Computed values

crystal & symmetry & system & theory & remark & result \\
\hline
ScPdPt₆ & P4/mmm, #123 & Pᵢ defect & DFT (r2SCAN) & - & volume occupied by a single inserted P atom 21.6 Å³; net spin moment change of the simulation cell after inserting one phosphorus atom 0.00 μB \\
Mo₅B₃ & I4/mcm, #140 & Pᵢ defect & DFT (r2SCAN) & with one B atom pushed out of its site & volume occupied by a single inserted P atom 14.2 Å³ \\
orthorhombic iridium monosilicide & - & Pᵢ defect & DFT (r2SCAN) & with one Si atom pushed out of its site & volume occupied by a single inserted P atom 22.5 Å³ \\
TaMoC & C2/m & interstitial P & DFT (r2SCAN) & - & volume occupied by a single inserted P atom 14.5 Å³; net spin moment change of the simulation cell after inserting one phosphorus atom 0.00 μB \\
Ge₂AsTe₆ & C2/c, #15 & Pᵢ defect & r2SCAN+rVV10 & - & volume occupied by a single inserted P atom 62.3 Å³; net spin moment change of the simulation cell after inserting one phosphorus atom 0.00 μB \\
InGa7Sb8 & F-43m & interstitial P & r2SCAN+rVV10 & - & volume occupied by a single inserted P atom 38.9 Å³; net spin moment change of the simulation cell after inserting one phosphorus atom 0.00 μB \\
Ti₃Ni₇ & C2/m, #12 & Pᵢ defect & DFT (r2SCAN) & - & volume occupied by a single inserted P atom 16.4 Å³; net spin moment change of the simulation cell after inserting one phosphorus atom 0.00 μB \\
Hf₂GaC & P6₃/mmc, #194 & Pᵢ defect & DFT (r2SCAN) & with one Ga atom pushed out of its site & volume occupied by a single inserted P atom 3.8 Å³ \\
CsSmSiS₄ & P2₁2₁2₁, #19 & Pᵢ defect & r2SCAN+rVV10 & with one S atom pushed out of its site & volume occupied by a single inserted P atom 32.0 Å³ \\
Hf₄Co₂Cd₅ & P2/m, #10 & Pᵢ defect & DFT (r2SCAN) & with one Cd atom pushed out of its site & volume occupied by a single inserted P atom 11.4 Å³ \\
Sc₆Sb₅Te & C2/m, #12 & Pᵢ defect & r2SCAN+rVV10 & - & volume occupied by a single inserted P atom 30.5 Å³; net spin moment change of the simulation cell after inserting one phosphorus atom 0.00 μB \\